Calculated properties

Within optB86b-vdW, orthorhombic YSI [No. 59] is found to have a density of 4.09 g/cm³ and an energy above competing phases of 5 meV/atom. When YSI (hexagonal) is measured, the density is 4.03 g/cm³ (X-ray density).
Within r2SCAN, orthorhombic GaPd₂Gd [No. 62] is found to have a density of 9.88 g/cm³, an energy above competing phases of -16 meV/atom, a cohesive energy of 4.65 eV/atom and a states at Fermi level of 0.52 per eV per atom.
Within r2SCAN, Ta2PtC [P63/mmc] is found to have a density of 16.68 g/cm³, a cohesive energy of 7.97 eV/atom and a states at Fermi level of 0.669 per eV per atom.
Within r2SCAN+U, triclinic Zn₇BeFe₄P₈O₃₂ [No. 1] is found to have a density of 3.90 g/cm³ and an energy above competing phases of 13 meV/atom.
Mg8Al8O7N8S [P1] was studied in HSE06, where its density equals 3.00 g/cm³ and its energy above competing phases equals 118 meV/atom.
trigonal Ga₄In₂O₉ [No. 165] was studied in r2SCAN, where its density equals 6.77 g/cm³, its energy above competing phases equals 49 meV/atom and its cohesive energy equals 4.71 eV/atom.
Within r2SCAN+rVV10, rock-salt yttrium monosulphide [No. 225] is found to have a density of 4.80 g/cm³, a cohesive energy of 6.01 eV/atom and a states at Fermi level of 0.443 per eV per atom. In the lab, YS (Fm-3m) shows a density of 4.95 g/cm³ (cubic, theoretical density).
orthorhombic Ni₄Sc₅Ge₆ [No. 71] was studied in r2SCAN, where its density equals 6.14 g/cm³, its energy above competing phases equals 8 meV/atom, its cohesive energy equals 4.93 eV/atom and its states at Fermi level equals 0.29 per eV per atom.